Simulation summary

melt-quenched amorphous SiN$_{0.562}$ (density 2.577 g/cm³) / r²SCAN+rVV10 (remark: a learned potential made the glass) / Young's modulus: 165 GPa / mean coordination: 3.59 / mean bond length: 1.999 Å / formation energy: -0.526 eV/atom / pressure: -1.9 GPa
amorphous Sb30Te70 / r²SCAN+rVV10 (remark: a learned potential made the glass) / density: 5.888 g/cm³ / Young's modulus: 20.9 GPa / formation energy: 0.0226 eV/atom
melt-quenched amorphous Al–Ta–Si–O (13.5 at.% Al, 10.5 at.% Ta, 9.8 at.% Si and 66.2 at.% O) / HSE06 (remark: a learned potential made the glass) / theoretical gap with tail states: 4.98 eV
melt-quenched amorphous Ta–Zr–Al–Si–O (17.2 at.% Ta, 6.9 at.% Zr, 4.7 at.% Al, 2.5 at.% Si and 68.8 at.% O) / r2SCAN (remark: a learned potential made the glass) / static dielectric constant: 15.8
melt-quenched amorphous Al–Ge–Si–Ga–O (15.6 at.% Al, 15.2 at.% Ge, 3.6 at.% Si, 1.8 at.% Ga and 63.8 at.% O) / r²SCAN with HSE06's shift (remark: a learned potential made the glass) / theoretical Tauc gap: 4.66 eV / refractive index at 633 nm: 1.687
glassy Si–Sb–Te (21 at.% Si, 39 at.% Sb and 40 at.% Te) / r²SCAN with HSE06's shift (remark: a learned potential made the glass; this method failed a lab check: Tauc gap, between like materials) / theoretical Tauc gap: 0.700 eV
amorphous Ta86Nb14 oxide / r²SCAN+rVV10 (remark: a learned potential made the glass) / density: 7.035 g/cm³ / Young's modulus: 87.5 GPa / mean coordination of the cations: 5.61 / mean bond length: 1.954 Å / formation energy: -3.00 eV/atom
melt-quenched amorphous Ta–Sc–O (26 at.% Ta, 3.6 at.% Sc and 70.4 at.% O) / r²SCAN+rVV10 (remark: a learned potential made the glass) / density: 7.289 g/cm³ / Young's modulus: 91.8 GPa / mean coordination of the cations: 5.73 / mean bond length: 1.984 Å / formation energy: -3.10 eV/atom
melt-quenched amorphous GeAsTeSe (atomic ratio Ge:As:Te:Se = 32:11:24:33) / r²SCAN with HSE06's shift (remark: a learned potential made the glass; this method failed a lab check: Tauc gap, between like materials) / theoretical Tauc gap: 0.778 eV
melt-quenched amorphous Hf–Zr–Mg–Si–O (15.3 at.% Hf, 8.5 at.% Zr, 6.8 at.% Mg, 5 at.% Si and 64.4 at.% O) / r²SCAN+rVV10 (remark: a learned potential made the glass) / density: 6.540 g/cm³ / Young's modulus: 124 GPa / mean coordination of the cations: 5.74 / mean bond length: 2.050 Å / formation energy: -3.48 eV/atom
melt-quenched amorphous AsPSe (atomic ratio As:P:Se = 17:8:75) / r²SCAN with HSE06's shift (remark: a learned potential made the glass; this method failed a lab check: Tauc gap, between like materials) / theoretical Tauc gap: 1.49 eV
amorphous Ge50Ba38Nb12 oxide / r²SCAN with HSE06's shift (remark: a learned potential made the glass) / theoretical Tauc gap: 4.87 eV / refractive index at 633 nm: 1.787